Simulation summary

[r2SCAN] LaCu2O4 (I41/a, No. 88): hole mass (in the ab plane) = 30 m_e, hole mass (along c) = 6.7 m_e
[r2SCAN+rVV10] Bi2AlS4Cl (C2/m, No. 12): hole mass (at 4° from [101]) = 0.47 m_e, hole mass (along b) = 0.55 m_e, hole mass (at 16° from [10−1]) = 4.8 m_e